Computed values

rock-salt SrO (Fm-3m), on the r2SCAN structure | r2SCAN with independent particles and HSE06's gap, where absorption reaches 1 per μm (remark: by direct transitions alone, 0.10 eV above the indirect gap) | theoretical optical bandgap 4.89 eV [measured: band gap = 5.8 eV]
tetragonal potassium azide (#140), on the r2SCAN structure | DFT (PBEsol) (remark: on the structure from r²SCAN) | ε_inf 2.58 [measured: electronic permittivity = 2.3]